Simulation summary

Compound; Space group; Theory; Valence spin splitting [meV]; Valence spin splitting coefficient α [eV Å]; Conduction spin splitting [meV]; Conduction spin splitting coefficient α [eV Å]
Tl2PbCl2F2; I4/mmm; r²SCAN + SOC; 0.00; 0.00; 0.00; 0.00
C₁₃H₁₉F₂NO₅; P-1; r²SCAN + SOC; 0.00; 0.00; 0.00; 0.00
C₂₆H₃₆Cd₂N₂S₆; P-1; r²SCAN + SOC; 0.00; 0.00; 0.00; 0.00
Rb5Au2OCl; Immm; r²SCAN + SOC; 0.00; 0.00; 0.00; 0.00